Computed values

Q: What does r²SCAN+rVV10 give for amorphous silicon aluminum yttrium oxynitride (Al/(Si+Al+Y) = 0.35, Y/(Si+Al+Y) = 0.06, N/(N+O) = 0.3) (remark: a learned potential made the glass)?
A: The mass density is 2.970 g/cc, the Young's modulus (Y) is 136 GPa, the average cation coordination number is 4.21, the mean bond distance is 1.784 Å and the energy of formation is -2.46 eV/atom.

Task: estimate the r2SCAN result for a-Ge0.16Te0.34S0.5 (remark: a learned potential made the glass).
Answer: static dielectric constant ε_0 13.3

Q: What does r2SCAN give for W0.69Cu0.22Ta0.09 amorphous alloy (remark: a learned potential made the glass)?
A: The mass density is 16.73 g/cc, the average coordination number Z is 12.5, the mean bond distance is 2.816 Å and the energy of formation is 0.415 eV/atom.

Q: What does r2SCAN give for a-Ge0.14Sb0.2Se0.66 (remark: a learned potential made the glass)?
A: The static dielectric constant ε_0 is 15.1.

Q: What does r2SCAN give for amorphous Ga50Si30W20 oxide (remark: a learned potential made the glass)?
A: The static dielectric constant ε_0 is 7.44.

Task: estimate the r2SCAN result for amorphous Ca68Ti20Cu12 (remark: a learned potential made the glass).
Answer: mass density 2.172 g/cc, average coordination number Z 11.9, mean bond distance 3.576 Å and energy of formation 0.134 eV/atom

Task: estimate the r2SCAN result for a-Si0.65La0.18Ti0.11Zr0.06O1.91 (remark: a learned potential made the glass).
Answer: static dielectric constant ε_0 8.95

Task: estimate the r2SCAN result for W0.61Ir0.24Ti0.1Zr0.05 amorphous alloy (remark: a learned potential made the glass).
Answer: mass density 16.98 g/cc, average coordination number Z 12.5, mean bond distance 2.867 Å and energy of formation 0.0527 eV/atom

Q: What does r²SCAN with HSE06's shift give for a-Zr0.72Nb0.28O2.14 (remark: a learned potential made the glass)?
A: The calculated Tauc bandgap E_g is 4.36 eV and the refractive index at a wavelength of 633 nm is 2.240.

Q: What does r2SCAN give for amorphous B38W35Mo15Co12 (remark: a learned potential made the glass)?
A: The mass density is 12.95 g/cc, the average coordination number Z is 11.3, the mean bond distance is 2.533 Å and the energy of formation is 0.00210 eV/atom.

Q: What does r²SCAN with HSE06's shift give for amorphous Si77Sr14Mg9 oxide (remark: a learned potential made the glass)?
A: The calculated Tauc bandgap E_g is 6.73 eV and the refractive index at a wavelength of 633 nm is 1.520.

Task: estimate the r²SCAN+rVV10 result for a-Si0.5La0.29Ti0.21O1.855 (remark: a learned potential made the glass).
Answer: mass density 3.996 g/cc, Young's modulus (Y) 81.5 GPa, average cation coordination number 5.24, mean bond distance 2.055 Å and energy of formation -3.30 eV/atom

Q: What does r2SCAN give for a-Si0.95Al0.05O1.98 (remark: a learned potential made the glass)?
A: The static dielectric constant ε_0 is 3.98.

Q: What does r²SCAN+rVV10 give for a-Si–C–N (5 at.% Si, 90 at.% C and 5 at.% N, density 3.354 g/cm³) (remark: a learned potential made the glass)?
A: The Young's modulus (Y) is 775 GPa, the average coordination number Z is 3.89, the mean bond distance is 1.572 Å, the energy of formation is 0.567 eV/atom and the pressure (−Tr(σ)/3) is 13 GPa.

Task: estimate the r²SCAN+rVV10 result for a-Sn0.05As0.5Te0.45 (remark: a learned potential made the glass).
Answer: mass density 5.384 g/cc, Young's modulus (Y) 21.7 GPa, average coordination number Z 2.66, mean bond distance 2.658 Å and energy of formation 0.0902 eV/atom

Task: estimate the r²SCAN+rVV10 result for amorphous Si70Al18B12 oxynitride with 25% N (remark: a learned potential made the glass).
Answer: mass density 2.515 g/cc, Young's modulus (Y) 107 GPa, average cation coordination number 3.89, mean bond distance 1.662 Å and energy of formation -2.40 eV/atom

Q: What does r²SCAN with HSE06's shift give for amorphous Si94Sr6 oxynitride with 70% N (remark: a learned potential made the glass)?
A: The calculated Tauc bandgap E_g is 4.69 eV and the refractive index at a wavelength of 633 nm is 1.863.

Q: What does r2SCAN give for a-Ga0.42Si0.3W0.2In0.08O1.95 (remark: a learned potential made the glass)?
A: The static dielectric constant ε_0 is 7.49.

Q: What does r²SCAN with HSE06's shift give for a-Ti0.83Zr0.17O2 (remark: a learned potential made the glass)?
A: The calculated Tauc bandgap E_g is 4.01 eV and the refractive index at a wavelength of 633 nm is 2.421.

Task: estimate the r²SCAN with HSE06's shift result for a-B0.48C0.13N0.39 (density 3.109 g/cm³) (remark: a learned potential made the glass; this method failed a lab check: refractive index).
Answer: refractive index at a wavelength of 633 nm 2.447

Task: estimate the r2SCAN result for a-Ta0.95Ge0.05O2.48 (remark: a learned potential made the glass).
Answer: static dielectric constant ε_0 18.5

Q: What does r2SCAN give for a-Zr0.5Pb0.25Ti0.25O1.75 (remark: a learned potential made the glass)?
A: The static dielectric constant ε_0 is 23.9.

Q: What does r²SCAN+rVV10 give for amorphous Ag15Se72Te13 (remark: a learned potential made the glass)?
A: The mass density is 5.400 g/cc, the Young's modulus (Y) is 22.0 GPa, the average coordination number Z is 2.92, the mean bond distance is 2.590 Å and the energy of formation is 0.0738 eV/atom.

Q: What does r²SCAN+rVV10 give for amorphous silicon magnesium oxynitride (Mg/(Si+Mg) = 0.41, N/(N+O) = 0.09) (remark: a learned potential made the glass)?
A: The mass density is 2.714 g/cc, the Young's modulus (Y) is 101 GPa, the average cation coordination number is 4.24, the mean bond distance is 1.811 Å and the energy of formation is -2.80 eV/atom.